{"compound": "monoclinic PbSn2HgTe4", "space_group": "P2/m, monoclinic", "method": "r2SCAN+SOC", "volume [Å³/atom]": 31.8}
{"compound": "Sc6AlFeO2", "space_group": "Fm-3m", "method": "DFT (PBEsol)", "remark": "doubtful: the cell and its end members may not have kept one structure", "energy relative to the composition-weighted average of Sc3AlO and Sc3FeO in their Pm-3m forms [meV/atom]": 4.897}